Simulation summary

HfMoO4 (No. 12) by r2SCAN+U → calculated density 7.72 g/cc, energy above the lowest-energy combination of other phases 56 meV per atom
Ti2VO5 (Cmcm), (023) surface by DFT (r2SCAN) → γ_surf 0.95 J m-2